Crystal & Case & Method & Remark & Shift of the top interface's electron barrier from the stoichiometric interface's [eV] \\
\hline
(001)-oriented polar orthorhombic Hf$_{0.5}$Zr$_{0.5}$O$_2$ (space group Pca2_1) between short-circuited titanium-terminated TiN(111) electrodes & 8 cation planes thick, ordered alloy, rock-salt TiN strained to fit the film, abrupt single-domain model, polarization counted from cubic fluorite, with 1 O removed for each outermost cation at its top interface, polarized away from the top interface & RPBE on r2SCAN+rVV10 geometries & not checked against measurements; the film became distorted at an interface; the reference film became distorted at an interface & 0.20 \\
polar Pca2_1 Hf$_{0.5}$Zr$_{0.5}$O$_2$(001) slab between the (110) faces of two molybdenum electrodes shorted together & 8 cation planes thick, ordered alloy, bcc Mo strained to fit the film, abrupt single-domain model, polarization counted from cubic fluorite, with 1/2 O removed and 1/2 N added for each outermost cation at its top interface, polarized away from the top interface & TASK on r2SCAN+rVV10 geometries & not checked against measurements & -0.12 \\
polar Pca2_1 Hf$_{0.5}$Zr$_{0.5}$O$_2$(111) slab between the (0001) faces of two ruthenium electrodes shorted together & 6 cation planes thick, ordered alloy, hcp Ru strained to fit the film, abrupt single-domain model, polarization counted from cubic fluorite, with 1/2 F added for each outermost cation at its top interface, polarized toward the top interface & PBEsol on r2SCAN+rVV10 geometries & not checked against measurements & 0.09 \\
polar Pca2_1 Hf$_{0.5}$Zr$_{0.5}$O$_2$(001) slab between the (110) faces of two tungsten electrodes shorted together & 8 cation planes thick, ordered alloy, bcc W strained to fit the film, abrupt single-domain model, polarization counted from cubic fluorite, with Ta in place of all the outermost cations and 1/2 O added for each outermost cation at its top interface, polarized toward the top interface & RPBE on r2SCAN+rVV10 geometries & not checked against measurements & -0.66 \\